rev-vdW-DF2 gives Au at the Pd position (AuPd) in GeNi3PdSi3 (space group R3, #146) (1-in-4 replacement) a density of states within about 0.4 eV of the Fermi level of 0.421 states/eV per atom.
HSE06 predicts that Te at the S position (TeS) (site 2 of 2) in AgS2SeY4 (space group P2/m, #10) (1-in-8 replacement) has a density of states within about 0.4 eV of the Fermi level of 0.444 states/eV per atom.
MS-PBEl gives a neutral Sn-on-Ge antisite in SnGeTe3 (space group P-31m) (30-atom cell) a density of states within about 0.4 eV of the Fermi level of 0.335 states/eV per atom.
rVV10 gives S4Se4Sn3Ta (space group P2/m, #10) a density of states within about 0.4 eV of the Fermi level of 0.214 states/eV per atom.
rVV10 predicts that Na substituting for In in Bi2Te3-type In2Te3 (space group R-3m) (1 in 14) has a density of states within about 0.4 eV of the Fermi level of 0.488 states/eV per atom.
LDA (VWN) predicts that Au2Ga2Sb (space group P63/mmc) has a density of states within about 0.4 eV of the Fermi level of 0.364 states/eV per atom.
HSE06 predicts that AlCTi3 (space group Pm-3m, #221) has a density of states within about 0.4 eV of the Fermi level of 0.453 states/eV per atom.
r²SCAN gives Mo2Nb6Ta3Ti (space group Immm, #71) a density of states within about 0.4 eV of the Fermi level of 1.182 states/eV per atom and an energy of mixing from Nb6Mo5Ti and Nb6Ta5Ti in the Immm structure of 6.696 meV/atom.
HLE17 predicts that Fe at the Ni position (FeNi) in B2CNi2Yb (space group I4/mmm, #139) (25% Fe-doped) has a density of states within about 0.4 eV of the Fermi level of 0.465 states/eV per atom.
WC gives Ni4Cu3Al7 (space group Amm2) a density of states within about 0.4 eV of the Fermi level of 0.272 states/eV per atom.
SOGGA gives Zr2ZnIn (space group Fmmm) a density of states within about 0.4 eV of the Fermi level of 0.746 states/eV per atom.
PBEsol predicts that a neutral Mn-site vacancy (VMn) (site 2 of 3) in Co3Mn5 (space group Cmmm, #65) (32 atoms/cell) (remark: doubtful: the cells may be in different spin or electronic states, so their differences needn't come from the stated change) has a density of states within about 0.4 eV of the Fermi level of 1.067 states/eV per atom, a spin polarisation near the Fermi level of -3.62 %, a net spin moment of the cell of 1.529 μB and a largest spin moment on one atom of 2.086 μB.